DFT results

amorphous gallium-zinc oxide (1:1 Ga:Zn), O atom (bonded to 2 Ga and 1 Zn; 3.19 Å from the defect) at interstitial H (charge +1; as a hydroxyl; nearest metals Zn at 2.3 Å, Ga at 2.6 Å, Ga at 2.6 Å, Zn at 2.6 Å and Zn at 2.7 Å)
functional: HSE06 on r2SCAN geometries
remark: such values missed their lab check; a learned potential made the glass
¹⁷O C_Q: 6.40 MHz

alpha-cristobalite SiO$_{2}$ (101) surface carrying 4.9 × 10¹⁴ single silanols/cm², band of the O-H stretch of OH bonded to Hf (the highest in wavenumber of 3 such; one mode per cell) at the reacting site before the step Hf-O-H* + Zr(NMe2)4 → Hf-O-Zr(NMe2)3* + HNMe2 (earlier: HfCl4 binds at O-H and loses Cl as HCl, then H2O replaces the grafted group's Cl with OH, releasing HCl (three times)), 1.6 nm² cell
functional: r2SCAN+rVV10
average bond length for the stretching mode: 0.954 angstrom
interatomic force constant along the bond axis, from the Cartesian Hessian: 53.3 eV/Å²

wurtzite BeO in P63mc, vacancy of Be, net spin 2 μB at charge 0 and 1 μB at charge -1
functional: DFT (r2SCAN)
remark: the carrier changes its orbital on the way; such barriers missed their lab check, and real ones can be far lower
ΔE$_{b}$ for h⁺ capture (Marcus), initial charge state -1: 0.09 eV

Mo$_{3}$Si (trimolybdenum silicide) in Pm-3n, Pt diffusing by the vacancy mechanism, on Mo's site, paired with a vacancy of Mo
functional: DFT (r2SCAN)
QTAIM (Bader) net atomic charge of Pt at the saddle point: -1.21 e
Pt magnetic moment at the saddle point: 0 Bohr magnetons
defect relaxation volume in the saddle-point configuration: -1.5 Å³
nearest platinum-silicon distance at the transition state: 2.46 angstrom
nearest platinum-molybdenum distance at the transition state: 2.60 angstrom

splitting of Sn(OH)-OSnOH (SnO model cluster) at the Sn–O bond by H$_{2}$O$_{2}$ (its O–O bond remaining unbroken) under aqueous conditions, 3 further explicit waters, etchant at 1 mol/L, an alternative to the lowest path found, direct path with no adduct
functional: PBE0-D3(BJ)/SMD//B3LYP-D4
remark: this method missed its lab check; the metal has fewer neighbors than in many solids, so may react far more easily than its film; the metal may hold too few waters; ωB97M-V's barriers on metals are below measured ones; forms with a further bridge, which can be much lower, were left out
Gibbs free energy barrier at 25 °C (largest rise from the reactants or any preceding minimum): 43.7 kJ/mol

reaction 1/2 Al(CH3CH(CH2)CH3)3(g) + IrCl(CO)3(g) → Ir(s) + 1/2 Al(CH3CH(CH2)CH3)Cl2(g) + CH3C(CH2)CH3(g) + 3 CO(g) + 1/2 H2(g)
functional: RPBE//rev-vdW-DF2
remark: this method missed its lab check, putting depositions too far uphill
ΔE$_{elec}$ of reaction: 1.41 eV
Gibbs free energy of reaction at 200 °C and 1 bar partial pressure of each gas: -1.25 eV
Gibbs free energy of reaction at 300 °C and 1 bar partial pressure of each gas: -1.75 eV
Gibbs free energy of reaction at 400 °C and 1 bar partial pressure of each gas: -2.24 eV

reaction ScCp2Cl* → Sc(cyclo[CCHCHCHCH])CpCl* + H* on Al/Sc-terminated Al3Sc(111) precovered with 10.3 Sc per nm², 2.03 nm² cell
functional: r2SCAN+rVV10//rev-vdW-DF2
remark: the same calculation in rev-vdW-DF2 missed its lab check on clean surfaces' barriers; the program warned about an electronic state; an adsorbed state may be short-lived; it may split as it lands; the surface itself rearranges
activation energy (E$_{a}$) relative to the adsorbed reactant state: 0.13 eV

amorphous In-Ga-Zn oxide (In:Ga:Zn = 1:3:2), O atom (neighbours Ga at 1.86 Å (which has 4 O), Zn at 2.03 Å (4 O), Zn at 2.11 Å (4 O), In at 2.27 Å (6 O)), defect-free, quenched sample 8
functional: r2SCAN ΔSCF
remark: not checked against measurements; a learned potential made the glass
E$_{B}$(O 1s) − ⟨E$_{B}$(O 1s, defect-free film)⟩: 0.15 eV